SrMn2O4 in C2/c, No. 15; PET-OMat-S (machine-learned potential); lowest optical phonon at the zone centre (negative if imaginary): 21.81 cm⁻¹
FeCoNi6 in R-3m, No. 166; MEAM (force field); lowest optical phonon at the zone centre (negative if imaginary): 97.55 cm⁻¹